First-principles data

SnZn2O4 (I-42m, tetragonal); HSE06; calculated electronic band gap 2.7 eV
Mo3W (P4/nmm, tetragonal); PBEsol; calculated electronic band gap 0.0 eV